First-principles data

- Zn2MgS3 (P63mc, hexagonal), neutral Mg self-interstitial (Mg_i), relative to the pure elements, supercell of 36 atoms: PBEsol+D3(BJ) (remark: doubtful: it includes the strain energy of another functional's geometry) formation enthalpy 1.64 eV
- Sr2Ag (I4/mcm), (101) surface, 7.9 Å film: hybrid DFT (HSE06) theoretical energy band gap 0.00 eV
- YAsSe (010) surface (Pnma, orthorhombic), film 9.6 angstroms in thickness: vdW-DF electron work function 4.61 eV
- CuTlF3 (100) surface (I4/mcm, tetragonal), film 8.9 angstroms in thickness: DFT (r2SCAN) electron work function 6.26 eV
- PbSe2 (100) surface (I4/mcm, tetragonal), film 12.8 angstroms in thickness: r²SCAN+rVV10 ionisation energy 4.91 eV
- ZnCdS2 (Pmm2, orthorhombic), substitutional P impurity at the S site (PS) (next to 4 Cd), on 1 of 12 sublattice sites: DFT (PBEsol) (remark: doubtful) substitution energy 2.28 eV
- Nb2HfSe6 (C2/m, monoclinic), atomically thin sheet, 1 layer thick: rev-vdW-DF2 density of states N(E) averaged over approximately E_F ± 0.2 eV 0.607 states/eV per atom
- NbRhO4 (110) surface (I41md, tetragonal), film 11.9 angstroms in thickness: mBEEF theoretical direct gap E_g,dir 1.136 eV
- InCuGd (P-62m, hexagonal): DFT (r2SCAN) (remark: doubtful: it relaxed to a cell whose proportions differ from the given one's by over 8%) bulk modulus 80 GPa
- MoBi2O6 (P42/mnm, tetragonal), substitutional vanadium impurity at the Mo site, on 1 of 4 sublattice sites: PET-OMAD-S (machine-learned potential) substitution energy 0.08 eV
- Al2Ca2O5 (Ima2, orthorhombic), substitutional Rh impurity at the Al site (RhAl) (4-fold site), on 1 of 8 sublattice sites: hybrid DFT (HSE06) (remark: doubtful) theoretical largest energy gap near the Fermi level 2.042 eV
- chalcopyrite CuGaSe2 (I-42d), Bi substituting for Se, 1 in 16: DFT (PBEsol) substitution energy 1.93 eV
- ZrMnLi2Se4 (P2/m, monoclinic), neutral Mn on the Li site (MnLi) (site 1 of 2), cell size N_atoms = 32: hybrid DFT (HSE06) (remark: not the ground state) net spin magnetisation per cell 24.03 μ_B, maximum site-projected spin moment 4.609 μ_B
- GaAl3P3Sb (P3m1), neutral Ga vacancy, 32-atom cell, from the pure elements: optB86b-vdW (remark: doubtful: it includes the strain energy of another functional's geometry) formation enthalpy 3.05 eV
- Cu4ScLa (P6/mmm, hexagonal), neutral Sc on the La site (ScLa), relative to the pure elements, supercell of 24 atoms: PET-OMat-S (machine-learned potential) formation enthalpy 0.63 eV
- LuVO4 (P2/c), (001) surface, 5.1 Å film: MACE-MPA-0 (machine-learned potential) surface energy per unit area 0.52 J/m2
- AgPd2RhMg4 (R-3m, rhombohedral), neutral Pd vacancy defect (VPd), cell size N_atoms = 32: DFT (LDA) density of states N(E) averaged over approximately E_F ± 0.4 eV 0.400 states/eV per atom
- Nb4TaAlMo2 (P4/mmm): DFT (PBEsol) density of states N(E) averaged over approximately E_F ± 0.4 eV 0.794 states/eV per atom
- MnTlCs2Cl6, (110) surface slab, ≈8-Å-thick layer with the outermost Cl substituted by F, indices in the ordered crystal's lattice basis: HSEsol magnetic moment 0.40 Bohr magnetons per atom
- Na2Ga2GeSe6 (Fdd2), In substituting for Ge, 1 in 4: hybrid DFT (HSE06) substitution energy 0.64 eV
- AlHf4P (100) surface (I422, tetragonal), film 13.1 angstroms in thickness: DFT (r2SCAN) electron work function 3.15 eV
- lithium niobite (NbLiO2), substitutional Ca impurity at the Nb site (CaNb), on 1 of 8 sublattice sites: hybrid DFT (HSE06) (remark: doubtful: it includes the strain energy of another functional's geometry) substitution energy 2.49 eV
- SnInZr (Cmcm, orthorhombic): MACE-MPA-0 (machine-learned potential) (remark: without LO-TO splitting) highest-frequency Γ mode without LO–TO splitting 199 1/cm
- Al3Ga3PAs5 (Pmm2, orthorhombic), neutral P on the Al site (PAl) (site 1 of 2), relative to the pure elements, supercell of 24 atoms: SOGGA (remark: doubtful: it includes the strain energy of another functional's geometry) formation enthalpy 2.42 eV
- Y4SnC2Bi (11-20) surface (P-6m2, hexagonal), film 3.6 angstroms in thickness: DFT (PBEsol) surface energy per unit area 1.00 J/m2
- MoRuAl4 (Cmmm), (010) surface, 4.2 Å film: DFT (PBEsol) mean nearest-neighbor separation 2.572 Å, z_max − z_min of the slab's atomic positions 2.563 Å, closest atom–atom distance 2.561 Å
- TaCs2ClBr5 (I4mm, tetragonal), substitutional Bi impurity at the Ta site (BiTa), on 1 of 4 sublattice sites: DFT (r2SCAN) a-axis lattice constant 7.724 Å, lattice constant c 10.85 Å, avg. dopant–NN distance (6 neighbors) 2.840 Å, relative variation of the volume per atom 3.060 %
- Zn2Pt4SiGe (Pm, monoclinic): DFT (PBEsol) average volume per atom 15.8 Å3/atom
- Al5P3As2 (010) surface (Cm, monoclinic), film 3.9 angstroms in thickness: DFT (PBEsol) surface energy per unit area 0.75 J/m2
- BaTiAs2O8 (P-3), neutral As vacancy, 36-atom cell: r²SCAN+D3(BJ) net spin magnetisation per cell 1 μ_B, maximum site-projected spin moment 0.330 μ_B
- Ca2Au3Al4Si2 (Cmmm), (110) surface, 12.2 Å film: DFT (r2SCAN) mean nearest-neighbor separation 2.605 Å, z_max − z_min of the slab's atomic positions 11.21 Å, closest atom–atom distance 2.303 Å
- 2H-SnS2 (P-3m1), Mn substituting for Sn, 1 in 9: DFT (r2SCAN) (remark: doubtful: it includes the strain energy of another functional's geometry) substitution energy -0.53 eV